First-principles data

formula & symmetry & method & result \\
\hline
A15 Mo3Ge & Pm-3n & r2SCAN & rms electron velocity at the Fermi level 6.32 10⁵ m/s; ω$_{p}$ (E ∥ a) 5.77 eV; ħω_p,b 5.77 eV; c-axis plasma frequency 5.77 eV \\
SrCuP & P63/mmc & r2SCAN & rms electron velocity at the Fermi level 2.69 10⁵ m/s; ω$_{p}$ (E ∥ a) 0.80 eV; ħω_p,b 0.80 eV; c-axis plasma frequency 0.36 eV \\
D022 titanium trialuminide & - & r2SCAN & rms electron velocity at the Fermi level 5.45 10⁵ m/s; ω$_{p}$ (E ∥ a) 4.54 eV; ħω_p,b 4.54 eV; c-axis plasma frequency 4.14 eV \\
RuRh$_{4}$ & R-3m & r2SCAN & rms electron velocity at the Fermi level 5.65 10⁵ m/s; ω$_{p}$ (E ∥ a) 9.12 eV; ħω_p,b 9.12 eV; c-axis plasma frequency 6.95 eV \\
Ti$_{2}$AlSi$_{3}$ & Amm2 & r2SCAN & rms electron velocity at the Fermi level 4.31 10⁵ m/s \\
YPt$_{2}$Zn$_{4}$ & I4/mmm & r2SCAN & rms electron velocity at the Fermi level 7.19 10⁵ m/s; ω$_{p}$ (E ∥ a) 5.12 eV; ħω_p,b 5.12 eV; c-axis plasma frequency 4.19 eV \\
HfNi2 & I4/mmm & r2SCAN & rms electron velocity at the Fermi level 3.87 10⁵ m/s; ω$_{p}$ (E ∥ a) 5.25 eV; ħω_p,b 5.25 eV; c-axis plasma frequency 3.23 eV \\
KNb$_{4}$O$_{5}$F & P4/mmm & r2SCAN & rms electron velocity at the Fermi level 4.34 10⁵ m/s \\
Zr$_{3}$GaC & Cmcm & r2SCAN & rms electron velocity at the Fermi level 3.90 10⁵ m/s; ω$_{p}$ (E ∥ a) 5.39 eV; ħω_p,b 2.49 eV; c-axis plasma frequency 2.64 eV \\
NaIr4Sb12 & Im-3 & r2SCAN & rms electron velocity at the Fermi level 3.10 10⁵ m/s; ω$_{p}$ (E ∥ a) 1.80 eV; ħω_p,b 1.80 eV; c-axis plasma frequency 1.80 eV \\
SrAu$_{5}$Zn & I-4m2 & r2SCAN & rms electron velocity at the Fermi level 7.35 10⁵ m/s; ω$_{p}$ (E ∥ a) 5.04 eV; ħω_p,b 5.04 eV; c-axis plasma frequency 4.18 eV \\
Au$_{5}$Sn$_{4}$Sb & R-3m & r2SCAN & rms electron velocity at the Fermi level 11.63 10⁵ m/s; ω$_{p}$ (E ∥ a) 8.37 eV; ħω_p,b 8.37 eV; c-axis plasma frequency 7.71 eV \\
ScMg$_{2}$Ge$_{2}$ & P-3m1 & r2SCAN & rms electron velocity at the Fermi level 6.66 10⁵ m/s; ω$_{p}$ (E ∥ a) 4.34 eV; ħω_p,b 4.34 eV; c-axis plasma frequency 4.70 eV \\
HfZr$_{3}$C$_{2}$ & R-3m & r2SCAN & rms electron velocity at the Fermi level 4.28 10⁵ m/s; ω$_{p}$ (E ∥ a) 2.76 eV; ħω_p,b 2.76 eV; c-axis plasma frequency 3.07 eV \\
Li$_{2}$CuSn & Fm-3m & r2SCAN & rms electron velocity at the Fermi level 10.81 10⁵ m/s; ω$_{p}$ (E ∥ a) 7.51 eV; ħω_p,b 7.51 eV; c-axis plasma frequency 7.51 eV \\
Ti$_{2}$S & Pnnm & r2SCAN & rms electron velocity at the Fermi level 2.12 10⁵ m/s; ω$_{p}$ (E ∥ a) 1.86 eV; ħω_p,b 1.99 eV; c-axis plasma frequency 2.66 eV \\
RuZn & P-6m2 & r2SCAN & rms electron velocity at the Fermi level 7.08 10⁵ m/s; ω$_{p}$ (E ∥ a) 6.72 eV; ħω_p,b 6.72 eV; c-axis plasma frequency 6.67 eV \\
Ca$_{3}$Pd & Pnma & r2SCAN & rms electron velocity at the Fermi level 3.84 10⁵ m/s; ω$_{p}$ (E ∥ a) 2.77 eV; ħω_p,b 2.34 eV; c-axis plasma frequency 2.85 eV \\
L10 TiGa & P4/mmm & r2SCAN & rms electron velocity at the Fermi level 4.97 10⁵ m/s; ω$_{p}$ (E ∥ a) 5.31 eV; ħω_p,b 5.31 eV; c-axis plasma frequency 4.44 eV \\
LaCoSi2 & Cmcm & r2SCAN & rms electron velocity at the Fermi level 4.73 10⁵ m/s; ω$_{p}$ (E ∥ a) 4.45 eV; ħω_p,b 2.23 eV; c-axis plasma frequency 5.10 eV \\
V$_{2}$NiGa & Immm & r2SCAN & rms electron velocity at the Fermi level 3.25 10⁵ m/s; ω$_{p}$ (E ∥ a) 3.78 eV; ħω_p,b 4.64 eV; c-axis plasma frequency 2.51 eV \\
Cu2HfGa & P63/mmc & r2SCAN & rms electron velocity at the Fermi level 4.91 10⁵ m/s; ω$_{p}$ (E ∥ a) 4.11 eV; ħω_p,b 4.11 eV; c-axis plasma frequency 3.76 eV \\
Ra$_{2}$Al & C2/m & r2SCAN & rms electron velocity at the Fermi level 2.48 10⁵ m/s; ω$_{p}$ (E ∥ a) 1.96 eV; ħω_p,b 2.43 eV; c-axis plasma frequency 1.82 eV; r2SCAN plasma frequency anisotropy ω$_{p}$,max − ω$_{p}$,min 0.62 eV \\
Ba$_{3}$Ga$_{3}$Si & Imm2 & r2SCAN & rms electron velocity at the Fermi level 2.56 10⁵ m/s; ω$_{p}$ (E ∥ a) 1.89 eV; ħω_p,b 1.80 eV; c-axis plasma frequency 0.91 eV \\
HfZr2O & C2/c & r2SCAN & rms electron velocity at the Fermi level 3.08 10⁵ m/s; ω$_{p}$ (E ∥ a) 1.60 eV; ħω_p,b 1.61 eV; c-axis plasma frequency 2.38 eV \\
EuGe2-type strontium digermanide & - & r2SCAN & rms electron velocity at the Fermi level 5.20 10⁵ m/s; ω$_{p}$ (E ∥ a) 1.83 eV; ħω_p,b 1.83 eV; c-axis plasma frequency 1.06 eV \\
Ta$_{4}$Nb$_{2}$C$_{5}$ & C2/m & r2SCAN & rms electron velocity at the Fermi level 4.63 10⁵ m/s; ω$_{p}$ (E ∥ a) 4.10 eV; ħω_p,b 3.98 eV; c-axis plasma frequency 3.50 eV \\
Pt$_{2}$AgGa & P4/mmm & r2SCAN & rms electron velocity at the Fermi level 11.69 10⁵ m/s; ω$_{p}$ (E ∥ a) 6.62 eV; ħω_p,b 6.62 eV; c-axis plasma frequency 7.59 eV \\
SrIrGa$_{4}$ & Pmma & r2SCAN & rms electron velocity at the Fermi level 6.22 10⁵ m/s; ω$_{p}$ (E ∥ a) 3.67 eV; ħω_p,b 4.50 eV; c-axis plasma frequency 3.09 eV \\
Ba$_{5}$SiI$_{4}$ & I4/m & r2SCAN & rms electron velocity at the Fermi level 5.30 10⁵ m/s; ω$_{p}$ (E ∥ a) 2.54 eV; ħω_p,b 2.54 eV; c-axis plasma frequency 3.13 eV \\
BaCu6P2 & P4/mmm & r2SCAN & rms electron velocity at the Fermi level 6.61 10⁵ m/s; ω$_{p}$ (E ∥ a) 4.78 eV; ħω_p,b 4.78 eV; c-axis plasma frequency 3.75 eV \\
YCuSi$_{2}$ & Cmcm & r2SCAN & rms electron velocity at the Fermi level 6.59 10⁵ m/s; ω$_{p}$ (E ∥ a) 3.64 eV; ħω_p,b 3.47 eV; c-axis plasma frequency 4.08 eV \\